Task: estimate the HSE06@PBE result for cubic Rb2SeBr6 [Fm-3m, #225] (lattice parameters set to K2SeBr6 values).
Answer: calculated band gap 2.4 eV

Task: estimate the Stillinger-Weber (force field) result for trigonal ordered ZnS0.5Se0.5 [P3m1, #156].
Answer: V/N 21 Å3/atom